At the DFT (PBEsol) level, Ti3V2Si3 in P63/mcm (-2% biaxial strain in the (10-10) plane) shows a density of states within about 0.4 eV of the Fermi level of 0.649 states/eV per atom, an energy relative to the unstrained cell of 12.18 meV/atom and a mean in-plane stress, positive in tension of -7.223 GPa.

At the PW91 level, orthorhombic MgBi₂O₅ (magnesium bismuth oxide) in Cmcm, no. 63 (3 GPa) shows a density of states within about 0.4 eV of the Fermi level of 0.294 states/eV per atom.